Computed values

- 5-layer stack of BN in Ab Bc Cb Bc Cb stacking, sites labeled bottom to top, uppercase for anions and lowercase for cations: LDA (remark: not checked against measurements) interplanar spacing across the van der Waals gap between layers 1 and 2 from the bottom 3.228 angstrom, interplanar spacing across the van der Waals gap between layers 2 and 3 from the bottom 3.253 angstrom, interplanar spacing across the van der Waals gap between layers 3 and 4 from the bottom 3.247 angstrom, interplanar spacing across the van der Waals gap between layers 4 and 5 from the bottom 3.247 angstrom
- 5-layer stack of WS2 in AbA CaC BcB CaC AbA stacking, sites labeled bottom to top, uppercase for anions and lowercase for cations: rev-vdW-DF2 (remark: not checked against measurements) interplanar spacing across the van der Waals gap between layers 1 and 2 from the bottom 3.051 angstrom, interplanar spacing across the van der Waals gap between layers 2 and 3 from the bottom 3.050 angstrom, interplanar spacing across the van der Waals gap between layers 3 and 4 from the bottom 3.050 angstrom, interplanar spacing across the van der Waals gap between layers 4 and 5 from the bottom 3.051 angstrom
- AbA/BaB/AbA/BaB-stacked 4-layer WSe2, sites labeled bottom to top, uppercase for anions and lowercase for cations: optB86b-vdW (remark: not checked against measurements) interplanar spacing across the van der Waals gap between layers 1 and 2 from the bottom 3.189 angstrom, interplanar spacing across the van der Waals gap between layers 2 and 3 from the bottom 3.190 angstrom, interplanar spacing across the van der Waals gap between layers 3 and 4 from the bottom 3.189 angstrom
- 6-layer stack of H-MoTe2 in AbA BcB CaC AbA BcB CaC stacking, sites labeled bottom to top, uppercase for anions and lowercase for cations: rev-vdW-DF2 (remark: not checked against measurements) interplanar spacing across the van der Waals gap between layers 1 and 2 from the bottom 3.440 angstrom, interplanar spacing across the van der Waals gap between layers 2 and 3 from the bottom 3.443 angstrom, interplanar spacing across the van der Waals gap between layers 3 and 4 from the bottom 3.444 angstrom, interplanar spacing across the van der Waals gap between layers 4 and 5 from the bottom 3.443 angstrom, interplanar spacing across the van der Waals gap between layers 5 and 6 from the bottom 3.441 angstrom
- 3-layer stack of GaSe in AbbA CaaC AccA stacking, sites labeled bottom to top, uppercase for anions and lowercase for cations: rev-vdW-DF2 (remark: not checked against measurements) interplanar spacing across the van der Waals gap between layers 1 and 2 from the bottom 3.215 angstrom, interplanar spacing across the van der Waals gap between layers 2 and 3 from the bottom 3.248 angstrom
- vertical heterostructure of MoSe2, WSe2 and MoSe2 monolayers stacked AbA CaC AbA from the bottom up, sites labeled bottom to top, uppercase for anions and lowercase for cations, strained to the same lattice parameter: optB86b-vdW (remark: not checked against measurements) interplanar spacing across the van der Waals gap between layers 1 and 2 from the bottom 3.180 angstrom, interplanar spacing across the van der Waals gap between layers 2 and 3 from the bottom 3.180 angstrom
- a stack of α-In2Se3-type In2S3 (fourfold side down), α-In2Se3-type In2S3 (fourfold side down) and α-In2Se3-type In2S3 (fourfold side up) (bottom to top) in AbBcA BaAcB AcBbA stacking, sites lettered from the bottom, anions in capitals: r²SCAN+rVV10 (remark: not checked against measurements; rough, as the gap is nearly or fully closed) interplanar spacing across the van der Waals gap between layers 1 and 2 from the bottom 3.009 angstrom, interplanar spacing across the van der Waals gap between layers 2 and 3 from the bottom 2.954 angstrom
- van der Waals stack of 5 MoS2 sheets in the order AbA, BcB, AbA, BaB, AbA, sites labeled bottom to top, uppercase for anions and lowercase for cations: optB86b-vdW (remark: not checked against measurements) interplanar spacing across the van der Waals gap between layers 1 and 2 from the bottom 3.037 angstrom, interplanar spacing across the van der Waals gap between layers 2 and 3 from the bottom 3.037 angstrom, interplanar spacing across the van der Waals gap between layers 3 and 4 from the bottom 3.059 angstrom, interplanar spacing across the van der Waals gap between layers 4 and 5 from the bottom 3.060 angstrom
- 4-layer stack of InSe in AbbA CaaC AbbA BaaB stacking, sites labeled bottom to top, uppercase for anions and lowercase for cations: r²SCAN+rVV10 interplanar spacing across the van der Waals gap between layers 1 and 2 from the bottom 3.123 angstrom, interplanar spacing across the van der Waals gap between layers 2 and 3 from the bottom 3.115 angstrom, interplanar spacing across the van der Waals gap between layers 3 and 4 from the bottom 3.166 angstrom
- stack of MoS2, MoS2 and WS2 (bottom to top) in AbA BcB CaC stacking, sites labeled bottom to top, uppercase for anions and lowercase for cations, strained to the same lattice parameter: r²SCAN+rVV10 (remark: not checked against measurements) interplanar spacing across the van der Waals gap between layers 1 and 2 from the bottom 3.102 angstrom, interplanar spacing across the van der Waals gap between layers 2 and 3 from the bottom 3.122 angstrom
- stack of α-In2Se3 (fourfold side up), α-In2Se3 (fourfold side down) and α-In2Se3 (fourfold side down) (bottom to top) in AcBbA BcCaB CaAbC stacking, sites labeled bottom to top, uppercase for anions and lowercase for cations: optB86b-vdW (remark: not checked against measurements; rough, as the gap is nearly or fully closed) interplanar spacing across the van der Waals gap between layers 1 and 2 from the bottom 3.020 angstrom, interplanar spacing across the van der Waals gap between layers 2 and 3 from the bottom 2.910 angstrom